DFT results

| crystal | symmetry | system | theory | remark | result |
|---|---|---|---|---|---|
| Fe2MnGeN (100) | I4/mcm, no. 140 | 7.7 Å thick film | HSE | not the ground state; doubtful: it includes the strain energy of another functional's geometry | surface energy 0.80 J/m² |
| Mg2TiIn3S8 | R-3m, no. 166 | bismuth on the magnesium site, 1 out of 4 | MACE-MPA-0 (machine-learned potential) | - | substitutional energy 3.10 eV |
| Ti3VRu2Si4 | Amm2, no. 38 | - | r²SCAN | - | theoretical band-gap energy 0.00 eV |
| TaW5Pt2 | P-4m2, no. 115 | - | EAM (force field) | - | transverse wave speed cT in a polycrystalline solid 2.515 km s⁻¹; Debye temperature from elastic constants 327.3 K |
| KTaN2 | I-42d | (110) surface, 4.1 Å film | SCAN+rVV10 | doubtful: it includes the strain energy of another functional's geometry | surface energy 1.86 J/m² |
| Ta3Mo | Pmma, no. 51 | - | r²SCAN | - | unit-cell edge length a 4.626 Å; cell length b 3.247 Å; unit-cell parameter c 9.237 Å; ρ 15.29 g/cc; avg. NN distance rNN 2.765 Å; min. internuclear distance 2.731 Å |
| SnGe4 (101) | I41/a, no. 88 | 9.9 Å layer with hydrogen surface passivation | DFT-LDA | - | valence band maximum below the vacuum level 4.40 eV |
| Zr3Fe | Cmcm, no. 63 | manganese on the iron site, 1 out of 6 | HSE | - | substitutional energy 0.79 eV |